Simulation summary

With PBEsol on r2SCAN geometries, we obtain for Ca diffusion by exchange with a vacancy in ruthenium monosilicide (space group Pm-3m, cubic) (Ru sublattice, paired with V_Ru, rich limits at the elemental references or the onset of spontaneous vacancy formation, other compounds not considered) (remark: the same calculation in r2SCAN missed its lab check; may not be converged with the cell's size; an upper bound; diffusion in real samples may be far faster) an Ea for diffusion, equilibrium cv, Ru-rich of 4.73 eV and an Ea for diffusion, equilibrium cv, Si-rich of 3.81 eV.

Calculations on Zr on the La site in hexagonal lanthana (space group P-3m1, trigonal) (charge 0, spin 1/2, about Cs symmetry, nucleus: Zr with 5 O at 2.06 to 2.17 Å, part of the defect and with the most spin) with DD-PBE0 on HSE06 geometries (remark: not checked against measurements; this charge is never the stable one) yield a quadrupolar coupling constant of ⁹¹Zr of -66.9 MHz.

With rev-vdW-DF2, we obtain for (CH3)3CNH2(ads) → CH3C(CH2)(CH3)NH2(ads) + H(ads) on acetylacetonate-covered Ir(111) (3.1 ligands/nm²) (1.61 nm² cell, acac: acetylacetonate) (remark: this method missed its lab check on clean surfaces' barriers; the layer rearranges into a higher form than its reference, and a lower one may exist; the layer has a lower arrangement that the search missed; the search may have missed a lower arrangement of the layer) an activation energy from the adsorbed reactant of 0.66 eV.

With HSE06 on r2SCAN geometries, we obtain for an O atom (neighbours Ga at 1.92 Å (which has 5 O), Ga at 1.99 Å (6 O), Ga at 2.11 Å (5 O), In at 2.30 Å (4 O); 3.49 Å from the defect) at an O vacancy holding one H (charge 0; as H on metal; the missing O was bonded to 1 In and 2 Ga; nearest metals Ga at 2.0 Å, Ga at 2.3 Å, In at 2.4 Å, In at 2.7 Å and In at 3.5 Å) in In-Ga-O in the amorphous phase (In:Ga at. ratio 1:1) (remark: a learned potential made the glass; this form is never the stable one in HSE06) a spin-up minus spin-down s-electron count in the atomic PAW sphere of 0.006 electrons and an on-site p spin magnetisation within the PAW radius of 0.065 electrons.